GeBiSb3Se7 in P3m1 | DFT (LDA) | average volume per atom 25 A^3/atom
CdZnGeO4 in Imma | DFT-PBEsol (remark: doubtful) | hole conductivity effective mass (directional harmonic mean) 1.409 m_e
O3-KCrS2, spins ferromagnetic | DFT-PBE | magnetic moment 0.8 Bohr magnetons per atom
BaSnTe2 in R-3m | WC | calculated minimum direct energy gap 1.189 eV